DFT results

VNbC2 [R-3m], (10-10) surface, 5.3 Å film / BLYP / vacuum work function: 3.67 eV
YSc$_{2}$N$_{3}$ [#63], (0 0 1) facet, film 11.7 angstroms in thickness / MACE-MPA-0 (machine-learned potential) / surface energy γ: 1.16 J/m²
Sc5InN6 [P-3m1], Si substituting for N (site 3 of 3), 16.7% Si / r2SCAN meta-GGA / unit-cell edge length a: 3.230 Å / unit-cell edge length c: 17.12 Å / average distance from the dopant site to its 6 nearest neighbors: 2.812 Å / volumetric strain based on volume per atom: 10.41 %
3R-CaSi$_{2}$, Ga incorporated on the Si sublattice, biaxial ε$_{∥}$ = -1.2% on (0001), doping level 1/32 / DFT (PBEsol) / DOS within ~0.4 eV of E$_{F}$: 0.221 states/eV per atom
CuInO2 [P3m1] / DFT (PBEsol) / heat of formation: -0.90 eV per atom
ordered Sn$_{1.5}$Si$_{0.5}$GeC [#35] / optB88-vdW / DOS within ~0.4 eV of E$_{F}$: 0.292 states/eV per atom / maximum zone-centre phonon frequency ω$_{max}$ of the modelled cell: 653.6 cm-1
AuSn4 [Ccce], (110) surface, 8.5 Å film / PET-MAD-S 1.6 (machine-learned potential) / surface energy γ: 0.42 J/m²
HfNbAlC [#164], N incorporated on the C sublattice (next to 6 Nb), 1 of 8 replaced / DFT (PBE) / energy of substitution: -0.74 eV